Calculated properties

Task: estimate the ωB97X-D3(BJ) result for gaseous CF2BrI⁺ (doublet, cation of: bromodifluoroiodomethane).
Answer: angle F-C-I 113 degrees